{"compound": "paraguanajuatite (Bi2Se3)", "system": "Cl at an interstitial site (Cl_i)", "method": "HSE06 hybrid DFT", "remark": "the guest may have taken a host atom's site", "d_min(Cl–Bi), q = -1 [Å]": 2.50}